Q: What does r²SCAN give for Cu substituting for Pd (next to 8 Pd and 4 Te) in Pd5Au2Te (C2/m) (1 in 20)?
A: The energy of substitution is -0.04 eV.

Task: estimate the BEEF-vdW result for the (100) surface of Ru2Rh3Pt4 (C2/m) (21.8 Å film).
Answer: calculated electronic band gap 0.00 eV